DFT results

crystal, space group, system, functional, remark, electron work function [eV]
SrTl, -, "film with its surfaces parallel to the (110) planes, with a thickness of about 8 Å", WC, -, 3.25
UPt, R-3m, "(11-20) surface, 5.7 Å film", r2SCAN meta-GGA, doubtful, 2.76